## hydrogen-covered silicon (001)-2×1 surface containing nonrebonded SB steps, reaction PH3(g) + H* → PH2* + H2(g) (exchange with a surface group; the two bonds swap partners) at a surface Si atom at a step's edge, 4.73 nm² surface cell
HSE06-D3(BJ)//r2SCAN+rVV10 results
remark: not checked against measurements
surface reaction barrier from the adsorbed reactant, E_act: 2.18 eV
TS energy vs. separated reactants: 1.89 eV
reverse barrier from the adsorbed products: 2.16 eV
overall barrier height, largest energy difference between any state and a later, higher one, counting desorption: 2.18 eV

## OH-terminated α-cristobalite SiO2(101), 4.9 single SiOH/nm², reaction O-AlMe2* + H → O-AlMe(CH2)* + H2 (hydrogen abstraction by a radical; following O-H* + AlMe3 → O-AlMe2* + CH4; the grafted Al is bonded to one O and one OH of the surface), 1.63 nm² surface cell
rev-vdW-DF2//r2SCAN+rVV10 results
remark: not checked against measurements
surface reaction barrier from the adsorbed reactant, E_act: 0.14 eV
TS energy vs. separated reactants: 0.03 eV
reverse barrier from the adsorbed products: 0.38 eV
overall barrier height, largest energy difference between any state and a later, higher one, counting desorption: 0.14 eV